Simulation summary

## short-circuited Pd(001)/wurtzite AlN(0001)/Pd(001) capacitor, 8 cation layers, mismatch taken up by straining the fcc Pd, abrupt interfaces, no domain walls, layers counted from the electrode the polarization points away from
r²SCAN+rVV10 results
remark: not checked against measurements
cation–anion polar displacement along the film normal in cation plane 7: 0.58 Å
cation–anion polar displacement along the film normal in cation plane 8: 0.63 Å

## short-circuited Pt(111)/wurtzite Al0.67Sc0.33N(0001)/Pt(111) capacitor, 8 cation planes thick, ordered alloy with zigzag chains of the rarer cation, fcc Pt strained to fit the film, single domain, with In in place of all the outermost cations at its top interface, polarized toward the top interface, planes counted from the interface that the polarization points away from
r²SCAN+rVV10 results
remark: not checked against measurements
cation–anion polar displacement along the film normal in cation plane 7: 0.54 Å
cation–anion polar displacement along the film normal in cation plane 8: 0.91 Å

## short-circuited Cr(001)/PbTiO3(001)/Cr(001) capacitor with a tetragonal P4mm film, 16 cation planes thick, ending in TiO2 below and PbO above, bcc Cr strained to fit the film, abrupt single-domain model, polarized toward the top interface, planes counted from the interface that the polarization points away from
r²SCAN+rVV10 results
remark: not checked against measurements
cation–anion polar displacement along the film normal in cation plane 7: 0.32 Å
cation–anion polar displacement along the film normal in cation plane 8: 0.43 Å
cation–anion polar displacement along the film normal in cation plane 9: 0.32 Å
cation–anion polar displacement along the film normal in cation plane 10: 0.43 Å
cation–anion polar displacement along the film normal in cation plane 11: 0.32 Å
cation–anion polar displacement along the film normal in cation plane 12: 0.43 Å

## short-circuited Mo(110)/wurtzite Al0.67Sc0.33N(0001)/Mo(110) capacitor, 8 cation planes thick, ordered alloy with zigzag chains of the rarer cation, bcc Mo strained to fit the film, single domain, with Y in place of all the outermost cations at its top interface, polarized away from the top interface, planes counted from the interface that the polarization points away from
r²SCAN+rVV10 results
remark: not checked against measurements
cation–anion polar displacement along the film normal in cation plane 7: 0.55 Å
cation–anion polar displacement along the film normal in cation plane 8: 0.59 Å

## a shorted capacitor of wurtzite Al0.75Y0.25N (0001) between Hf-ended HfN(111) electrodes, 8 cation planes thick, ordered alloy with zigzag chains of the rarer cation, rock-salt HfN strained to fit the film, abrupt single-domain model, planes counted from the interface that the polarization points away from
r²SCAN+rVV10 results
remark: not checked against measurements
cation–anion polar displacement along the film normal in cation plane 7: 0.59 Å
cation–anion polar displacement along the film normal in cation plane 8: 0.57 Å

## P4mm PbTiO3(001) slab between two RuO2-terminated SrRuO3(001) electrodes held at the same potential, 17 cation planes thick, ending in PbO, cubic perovskite SrRuO3 strained to fit the film, abrupt single-domain model, with La in place of all the outermost cations at its top interface, polarized away from the top interface, reached by spontaneous reversal from the opposite polarity, planes counted from the interface that the polarization points away from
r²SCAN+rVV10 results
remark: not checked against measurements
cation–anion polar displacement along the film normal in cation plane 7: 0.38 Å
cation–anion polar displacement along the film normal in cation plane 8: 0.29 Å
cation–anion polar displacement along the film normal in cation plane 9: 0.38 Å
cation–anion polar displacement along the film normal in cation plane 10: 0.29 Å
cation–anion polar displacement along the film normal in cation plane 11: 0.38 Å
cation–anion polar displacement along the film normal in cation plane 12: 0.29 Å